Computed values

vdW-DF-cx run on In7P2Sb5 (Cm), neutral Sb vacancy (site 1 of 5), 42-atom cell, from the pure elements (remark: doubtful: it includes the strain energy of another functional's geometry) finished: E_form = 1.64 eV